Simulation summary

According to r2SCAN+SOC, Pb replacing Sb in Pd5Cu2Sb (Fmmm) (1/4 substitution) (remark: doubtful: it includes the strain energy of another functional's geometry) has a substitution energy of 0.81 eV.
According to HSE06, Hg substituting for In (11-fold site) in Pt2In3 (P-3m1) (1 in 18) has a substitution energy of 0.75 eV.